{"formula": "Ti(CH2)(CH3)Cp2 adsorbed on Si-terminated C54-TiSi2(111)", "xc": "r2SCAN+rVV10//rev-vdW-DF2", "remark": "the same calculation in rev-vdW-DF2 missed its lab check", "formation energy (against Ti(s), CH4(g) and H2(g)) [eV]": 11.75}
{"formula": "Ti-O cleavage by aqueous HO2⁻ (O-O bond preserved) in a Ti(OH)3-OTi(OH)3 cluster representing TiO2", "case": "3 extra explicit H2O, [etchant] = 1 M, incoming ligand coordinates to the metal first", "xc": "PBE0-D3(BJ)/SMD//B3LYP-D4", "remark": "this method missed its lab check; includes the metal's uptake of water; the metal may hold too few waters; forms with a further bridge, which can be much lower, were left out", "Gibbs energy of the reactant complex relative to the separated reactants (25 °C) [kJ/mol]": -49.3, "Gibbs energy of the first transition state relative to the separated reactants (Ti-O forms, 25 °C) [kJ/mol]": -24.5, "Gibbs energy of the first intermediate relative to the separated reactants (with the bond whole and a new group other than water on the metal, 25 °C) [kJ/mol]": -28.1, "Gibbs energy of the second transition state relative to the separated reactants (H transfer, 25 °C) [kJ/mol]": -28.2, "Gibbs energy of the second intermediate relative to the separated reactants (with the bond whole and a new group other than water on the metal, 25 °C) [kJ/mol]": -54.2, "Gibbs energy of the third transition state relative to the separated reactants (Ti-O forms and 2 H transfers, 25 °C) [kJ/mol]": -56.8}